DFT-r2SCAN run on ZrVAs (I4/mmm) finished: minimum optical phonon frequency ω_min at the Γ point (imaginary modes negative) = 118.3 1/cm
DFT-PBEsol run on Ti₃Mo₂Pd (P4/mmm, No. 123) finished: minimum optical phonon frequency ω_min at the Γ point (imaginary modes negative) = 69.76 1/cm, phonon-induced electrical resistivity parallel to the basal plane at 300 K = 29.44 uOhm cm, phonon resistivity ρph parallel to c at T = 300 K = 52.87 uOhm cm, electron-phonon coupling strength λ = 0.723, conduction-electron mean free path at 300 K = 2.910 nm
DFT-HSE06 run on La₂PTe (R3̄m, No. 166) finished: minimum optical phonon frequency ω_min at the Γ point (imaginary modes negative) = 101.1 1/cm
DFT-r2SCAN run on K₂PBr₅ (I4mm, No. 107) finished: minimum optical phonon frequency ω_min at the Γ point (imaginary modes negative) = 20.83 1/cm, average high-frequency dielectric constant = 3.427, orientationally averaged refractive index in the long-wavelength limit = 1.851, birefringence Δn (ne − no) = -0.242
DFT-r2SCAN run on CsAuF₆ (R3̄m, No. 166) finished: minimum optical phonon frequency ω_min at the Γ point (imaginary modes negative) = -42.51 1/cm
r2SCAN+D4 run on zinc blende SiC, +1.5% shear strain between [110] and [001] finished: minimum optical phonon frequency ω_min at the Γ point (imaginary modes negative) = 793.3 1/cm, average high-frequency dielectric constant = 6.507, orientationally averaged refractive index in the long-wavelength limit = 2.551; vs measured: unstrained SiC (3C, F-43m): electronic permittivity = 6.52 (300 K); unstrained SiC (cubic, F-43m): refractive index = 2.65 (at 589 nm)
rVV10 run on ordered In₀.₂₅Al₀.₇₅Se (P6₃mc, No. 186) finished: minimum optical phonon frequency ω_min at the Γ point (imaginary modes negative) = 12.40 1/cm
DFT-r2SCAN run on Sr₄AlGa₃O₁₀ (Fmm2, No. 42), on the lattice of Ca4AlGa3O10 finished: minimum optical phonon frequency ω_min at the Γ point (imaginary modes negative) = 129.3 1/cm, average high-frequency dielectric constant = 3.545, orientationally averaged refractive index in the long-wavelength limit = 1.883
DFT-HSE06 run on ZnIn₃SbTe₄ (P1, No. 1), on the lattice of ZnIn3AsTe4 finished: minimum optical phonon frequency ω_min at the Γ point (imaginary modes negative) = 52.82 1/cm
LC-ωPBE+SOC run on TlAsTe₂ (R3m, No. 160) finished: minimum optical phonon frequency ω_min at the Γ point (imaginary modes negative) = -125.3 1/cm
DFT-HSE06 run on CuO (P4₂/mmc, No. 131), -1.6% uniaxial strain along [100] finished: minimum optical phonon frequency ω_min at the Γ point (imaginary modes negative) = 170.6 1/cm
DFT-r2SCAN run on BaAgAuF₆ (C2, No. 5), +6.75% shear strain between [001] and [010] finished: minimum optical phonon frequency ω_min at the Γ point (imaginary modes negative) = 55.15 1/cm
DFT-r2SCAN run on GaY₄N₅ (Imm2, No. 44) finished: minimum optical phonon frequency ω_min at the Γ point (imaginary modes negative) = 80.62 1/cm, average high-frequency dielectric constant = 6.160, orientationally averaged refractive index in the long-wavelength limit = 2.482
rVV10 run on Hf₂TaSe₃Te₃ (P3m1, No. 156), -1.5% biaxial strain in the (0001) plane finished: minimum optical phonon frequency ω_min at the Γ point (imaginary modes negative) = 18.11 1/cm
DFT-HSE06 run on ZrSi4C2Ge3 (Imm2) finished: minimum optical phonon frequency ω_min at the Γ point (imaginary modes negative) = 86.28 1/cm
DFT-PBEsol run on GaB₂P₂Sb (P3m1, No. 156), at 10 GPa finished: minimum optical phonon frequency ω_min at the Γ point (imaginary modes negative) = 76.81 1/cm
DFT-r2SCAN run on Nb₃FeRh₂ (P4/mmm, No. 123) (remark: doubtful) finished: minimum optical phonon frequency ω_min at the Γ point (imaginary modes negative) = 68.68 1/cm
DFT-PBEsol run on Cu2O (Pn-3m), +2% biaxial strain in the (110) plane finished: minimum optical phonon frequency ω_min at the Γ point (imaginary modes negative) = 63.19 1/cm
MACE-MPA-0 (machine-learned potential) run on CdHgZn₂S₄ (R3m, No. 160), -3% uniaxial strain along [11-20] finished: minimum optical phonon frequency ω_min at the Γ point (imaginary modes negative) = 26.48 1/cm
PET-OMat-S (machine-learned potential) run on InBSb₂ (P4̄m2, No. 115), -2% uniaxial strain along [100] finished: minimum optical phonon frequency ω_min at the Γ point (imaginary modes negative) = 28.57 1/cm
DFT-PBEsol run on Ba₂CaSbBr₂Cl (P4/mmm, No. 123) finished: minimum optical phonon frequency ω_min at the Γ point (imaginary modes negative) = -56.01 1/cm
DFT-PBEsol run on wolframite-type ScTaO4 (P2/c), -3% uniaxial strain along [010], other dimensions held finished: minimum optical phonon frequency ω_min at the Γ point (imaginary modes negative) = 115.1 1/cm, average high-frequency dielectric constant = 5.142, orientationally averaged refractive index in the long-wavelength limit = 2.268
DFT-PBEsol run on HfZrO4 (Cmmm) finished: minimum optical phonon frequency ω_min at the Γ point (imaginary modes negative) = 109.8 1/cm, mean phonon thermal conductivity κph at a temperature of 300 K = 19.38 W/m·K, mean κ_lat of the monoisotopic crystal at T = 300 K = 19.56 W/m·K
r2SCAN+D3(BJ) run on WMo₃SSe₇ (P3m1, No. 156), at 4.5 GPa finished: minimum optical phonon frequency ω_min at the Γ point (imaginary modes negative) = 25.65 1/cm